Calculated properties

| Formula | Symmetry | System | Functional | Remark | Result |
|---|---|---|---|---|---|
| GaAl4P2As3 | I-4m2 | (100) surface, 4.0 Å film | r2SCAN | - | ionization potential 5.89 eV |
| NaZnAsO4 | I-4 | - | mBEEF | doubtful | hole mass (harmonic mean over directions) 3.156 m_e |
| GePtZr | Pnma, orthorhombic | - | PBEsol | - | energy of formation -1.06 eV per atom |
| Co6Pd (100) surface | I4/mmm, tetragonal | 5.1 Å film | vdW-DF | doubtful: the cells may differ in a second way, such as a distortion that only some of them made, so their differences needn't come from the stated change | work function 4.30 eV |
| InSTi2 | R3m, rhombohedral | neutral In-site vacancy, 28-atom cell, from the pure elements | HSE06 | doubtful: it includes the strain energy of another functional's geometry | defect formation energy 2.45 eV |
| Ca6GaZn (100) surface | I4/mmm, tetragonal | 7.8 Å film | HSE06 | - | density of states within about 0.2 eV of the Fermi level 0.748 states/eV per atom |
| Cu2FePt3 (010) surface | Cmmm, orthorhombic | 17.5 Å film | WC | - | density of states within about 0.2 eV of the Fermi level 0.688 states/eV per atom; spin polarisation near the Fermi level -37.86 %; largest spin moment on one atom 3.160 μB |
| BiSbTi2 | P21, monoclinic | - | PET-MAD-S 1.6 (machine-learned potential) | - | energy of formation -0.35 eV per atom |